First-principles data

PBE0 predicts that N on O's site next to Si on La's site in hexagonal La2O3 (P-3m1) (remark: N_O–Si_La(+5) may not be converged) has a trap level E_t − E_v (5+/3+) of 2.10 eV.
r²SCAN predicts that a neutral Ga vacancy in AlGaO3 (R32) (Ga-rich limit) has an energy of formation of 9.7 eV.
r²SCAN+rVV10 predicts that the (101) surface of BiIn2Sb (I-42d) (terminated by half a plane of Bi, with In beneath) has an avg. surface energy γ_s of 0.58 J/m2 and a mean tensile surface stress averaged over in-plane directions of 0.9 N/m.
r²SCAN+rVV10 predicts that the (001) surface of C12H8MnN4S2 (C2/c) (S-terminated, with C and H beneath, from the bulk band edges) has a valence band maximum below the vacuum level of 5.7 eV.
HSE predicts that the (001) surface of Cs6GaSb3 (P21/m) (ending in Cs over Cs and Sb, from the bulk band edges) has a valence band maximum below the vacuum level of 2.0 eV.
r²SCAN predicts that Si-site Mg adjacent to N-site C in beta-N4Si3 (remark: C_N–Mg_Si can rearrange into a lower defect) has an E_bind ((C_N-Mg_Si)[+] from C_N[+] + Mg_Si[0], energy cost of separating the pair) of 0.67 eV, an E_bind ((C_N-Mg_Si)[0] from C_N[+] + Mg_Si[−], energy cost of separating the pair) of 0.99 eV, an E_bind ((C_N-Mg_Si)[−] from C_N[0] + Mg_Si[−], energy cost of separating the pair) of 0.23 eV, an E_bind ((C_N-Mg_Si)[2−] from C_N[0] + Mg_Si[2−], energy cost of separating the pair) of -0.74 eV and an E_bind ((C_N-Mg_Si)[3−] from C_N[−] + Mg_Si[2−], energy cost of separating the pair) of -2.10 eV.
r²SCAN predicts that a self-trapped hole polaron in O20Sn9Ti (C2/m) has a self-trapping energy of 0.32 eV, a level position above the VBM of 1.43 eV, a lattice deformation energy of 1.11 eV and a hopping energy barrier E_hop of 0.27 eV.
r²SCAN+rVV10 with HSE06 band edges gives Ga-site vanadium in Ag2AlGaTe4 (I-4) a trap level E_t − E_v (+/0) of 0.02 eV, a donor ionization energy (+/0) of 1.62 eV, an acceptor ionization energy (0/−) of 1.24 eV and a trap depth E_c − E_t (0/−) of 0.40 eV.
r²SCAN with HSE06 band edges gives O-site F in GeO4Sr2 (Fddd) a free-to-bound emission linewidth at 300 K (hole capture in charge state -1) of 0.72 eV.
r²SCAN+rVV10 predicts that the (011) surface of Ag4Ba3Bi4 (Immm) (Ba-terminated, with Ag and Bi beneath) has a work function of 3.5 eV.
r²SCAN predicts that the (101) surface of FePd3Pt4 (I4/mmm) (terminated by half a plane of Fe, with Pt beneath) has a specific surface energy of 2.1 J/m2.
r²SCAN with HSE06 band edges predicts that vanadium on the Ir site in IrO9V3 (C2/c) (defect formation energy minimized over growth conditions) (remark: further charges may be stable) has a formation energy E_f of the defect with charge +2 for a Fermi level at the top of the valence band of -0.72 eV, a formation energy E_f of the defect with charge +1 for a Fermi level at the top of the valence band of -0.66 eV and a formation energy E_f of the defect with charge 0 for a Fermi level at the top of the valence band of 0.03 eV.